{"compound": "MoH2Cp2 adsorbed on Si-terminated tetragonal MoSi2(112) precovered with 3.6 N(CH3)2 per nm²", "system": "1.65 nm² cell", "method": "r2SCAN+rVV10//rev-vdW-DF2", "remark": "the same calculation in rev-vdW-DF2 missed its lab check on clean surfaces; an adsorbed state may be short-lived; it binds differently on the clean surface", "change in adsorption energy from the clean surface (positive if weaker) [eV]": 0.75}
{"compound": "SiH3SiH2 on Ru(0001) + 3.1 Me-amd/nm² precoverage", "system": "1.59 nm² cell, Me-amd: N,N'-dimethylacetamidinate", "method": "rev-vdW-DF2", "remark": "this method missed its lab check on clean surfaces; an adsorbate has partly split; an adsorbed state may be short-lived; the clean surface's cell may differ in width", "change in adsorption energy from the clean surface (positive if weaker) [eV]": 1.46}
{"compound": "COOH adsorbed on a (321) molybdenum surface already carrying 1.8 acetylacetonate groups per square nanometer", "system": "1.67 nm² cell, acac: acetylacetonate", "method": "optB88-vdW//rev-vdW-DF2", "remark": "the same calculation in rev-vdW-DF2 missed its lab check on clean surfaces; the layer has a lower arrangement that the search missed; the clean surface's cell may differ in width", "change in adsorption energy from the clean surface (positive if weaker) [eV]": -0.08}
{"compound": "Rh(MeCp)(chd) adsorbed on Rh(211) precovered with 7.3 CO per nm²", "system": "1.78 nm² cell, chd: 1,3-cyclohexadiene", "method": "r2SCAN+rVV10//rev-vdW-DF2", "remark": "the same calculation in rev-vdW-DF2 missed its lab check on clean surfaces; an adsorbate's ring lies on the surface, and has nearly left its metal; the slab's lower magnetic state isn't used", "change in adsorption energy from the clean surface (positive if weaker) [eV]": 0.79}
{"compound": "N2H4 adsorbed on Ir(111) precovered with 1.9 hfac per nm²", "system": "1.61 nm² cell, hfac: hexafluoroacetylacetonate", "method": "r2SCAN+rVV10//rev-vdW-DF2", "remark": "the same calculation in rev-vdW-DF2 missed its lab check on clean surfaces; the clean surface's cell may differ in width", "change in adsorption energy from the clean surface (positive if weaker) [eV]": -0.80}
{"compound": "SiH3CH3* on Ni/Si-terminated NiSi(111) bearing 1.9 pre-adsorbed N,N′-dimethylacetamidinate (Me-amd) ligands per nm²", "system": "1.54 nm² cell, Me-amd: N,N'-dimethylacetamidinate", "method": "r2SCAN+rVV10//rev-vdW-DF2", "remark": "the same calculation in rev-vdW-DF2 missed its lab check on clean surfaces; the clean surface's cell may differ in width", "change in adsorption energy from the clean surface (positive if weaker) [eV]": 0.04}
{"compound": "Al(CH3)2Cl adsorbed on the mixed aluminum/cobalt-terminated (110) face of CoAl already covered with 6.6 CO species per square nanometer", "system": "in-plane cell area 0.91 nm²", "method": "optB88-vdW//rev-vdW-DF2", "remark": "the same calculation in rev-vdW-DF2 missed its lab check on clean surfaces; an adsorbed state may be short-lived; it may split as it lands; it binds differently on the clean surface", "change in adsorption energy from the clean surface (positive if weaker) [eV]": 0.38}